low-density a-InGaZnO₄ model with ρ = 5.24 g·cm⁻³, Zn atom (bonded to 3 O and 1 H; to 4 O without the defect; 1.75 Å from the defect) at interstitial H (charge -1; as H on metal; nearest metals Ga at 1.6 Å, Zn at 1.7 Å, In at 3.3 Å, Ga at 3.4 Å and In at 3.4 Å) by HSE06 on r2SCAN geometries (remark: such values missed their lab check; a learned potential made the glass; usually not the lowest form at this charge) => C_Q (e²qQ/h) of ⁶⁷Zn -21.1 MHz